DFT results

Formula & Symmetry & System & Theory & Remark & Result \\
\hline
alpha-Ge & - & silicon-nitrogen pair (SiGe–NGe), in its lowest form at each charge & DFT (r2SCAN) & - & lowest diagonal component of the elastic dipole tensor in its principal axes, for charge state -1 and a Fermi level at the valence band edge (positive if it swells the crystal) -17.1 eV; second-largest principal value of the elastic dipole tensor Pij at q = -1 with the Fermi level at the valence band edge (positive sign for expansion) -16.6 eV; maximum principal elastic dipole, charge -1, EF − E_VBM = 0 (positive for expansion) 2.5 eV \\
4H-SiC & P6₃mc & fluorine-aluminum pair (FC–AlSi), in its lowest form at each charge & DFT (r2SCAN) & not checked against measurements & P_min (q = 0), lowest principal value of the elastic dipole tensor Pij (P > 0 for expansion) -1.6 eV; intermediate eigenvalue of the elastic dipole tensor in charge state 0 (positive for lattice expansion) 9.0 eV; highest principal component of the elastic dipole tensor, P_max (charge state 0, positive for expansion of the host) 23.4 eV \\
monoclinic ZrO2 & P21/c & F on O's site next to Ge on Zr's site, in its lowest form at each charge & DD-r2SCAN & not checked against measurements & lowest diagonal component of the elastic dipole tensor in its principal axes, for charge state +1 and a Fermi level at the valence band edge (positive if it swells the crystal) -8.5 eV; second-largest principal value of the elastic dipole tensor Pij at q = +1 with the Fermi level at the valence band edge (positive sign for expansion) -6.8 eV; maximum principal elastic dipole, charge +1, EF − E_VBM = 0 (positive for expansion) 5.5 eV \\
zinc-blende InP & F-43m & C on P's site next to P on In's site, in its lowest form at each charge & DFT (r2SCAN) & - & lowest diagonal component of the elastic dipole tensor in its principal axes, for charge state -1 and a Fermi level at the valence band edge (positive if it swells the crystal) -11.8 eV; second-largest principal value of the elastic dipole tensor Pij at q = -1 with the Fermi level at the valence band edge (positive sign for expansion) -11.5 eV; maximum principal elastic dipole, charge -1, EF − E_VBM = 0 (positive for expansion) -11.5 eV \\
C & Fd3̄m & platinum in an interstitial position (Ptᵢ), in the lowest form on its migration path & DFT (r2SCAN) & a rival form or path lies close; this method missed its lab check & P_min (q = 0), lowest principal value of the elastic dipole tensor Pij (P > 0 for expansion) 52.1 eV; intermediate eigenvalue of the elastic dipole tensor in charge state 0 (positive for lattice expansion) 60.1 eV; highest principal component of the elastic dipole tensor, P_max (charge state 0, positive for expansion of the host) 97.7 eV \\
θ-Al2O3 & C2/m & Mg on Al's site next to N on O's site, in its lowest form at each charge & DD-r2SCAN & not checked against measurements & P_min (q = 0), lowest principal value of the elastic dipole tensor Pij (P > 0 for expansion) -5.2 eV; intermediate eigenvalue of the elastic dipole tensor in charge state 0 (positive for lattice expansion) 14.4 eV; highest principal component of the elastic dipole tensor, P_max (charge state 0, positive for expansion of the host) 18.5 eV \\
A-type La₂O₃ & - & yttrium-yttrium pair (YLa–YLa), in its lowest form at each charge & DFT (r2SCAN) & the supercell may bias an open shell's anisotropy; not checked against measurements & lowest diagonal component of the elastic dipole tensor in its principal axes, for charge state -1 and a Fermi level at the valence band edge (positive if it swells the crystal) -9.7 eV; second-largest principal value of the elastic dipole tensor Pij at q = -1 with the Fermi level at the valence band edge (positive sign for expansion) -8.2 eV; maximum principal elastic dipole, charge -1, EF − E_VBM = 0 (positive for expansion) -7.8 eV \\
cubic Y2O3 & Ia-3 & Ga on Y's site next to a vacancy of Y, in the lowest form on its migration path & DFT (r2SCAN) & a rival form or path lies close; not checked against measurements & lowest diagonal component of the elastic dipole tensor in its principal axes, for charge state -3 and a Fermi level at the valence band edge (positive if it swells the crystal) -3.4 eV; second-largest principal value of the elastic dipole tensor Pij at q = -3 with the Fermi level at the valence band edge (positive sign for expansion) 5.9 eV; maximum principal elastic dipole, charge -3, EF − E_VBM = 0 (positive for expansion) 16.5 eV \\
ferroelectric orthorhombic HfO₂ & - & tantalum-nitrogen pair (TaHf–NO), in its lowest form at each charge & DD-r2SCAN & not checked against measurements & P_min (q = 0), lowest principal value of the elastic dipole tensor Pij (P > 0 for expansion) -4.1 eV; intermediate eigenvalue of the elastic dipole tensor in charge state 0 (positive for lattice expansion) -1.9 eV; highest principal component of the elastic dipole tensor, P_max (charge state 0, positive for expansion of the host) -0.9 eV \\
wurtzite GaN & P6₃mc & calcium-arsenic pair (CaGa–AsN), in its lowest form at each charge & DD-r2SCAN & not checked against measurements & lowest diagonal component of the elastic dipole tensor in its principal axes, for charge state +1 and a Fermi level at the valence band edge (positive if it swells the crystal) 22.2 eV; second-largest principal value of the elastic dipole tensor Pij at q = +1 with the Fermi level at the valence band edge (positive sign for expansion) 35.3 eV; maximum principal elastic dipole, charge +1, EF − E_VBM = 0 (positive for expansion) 42.6 eV \\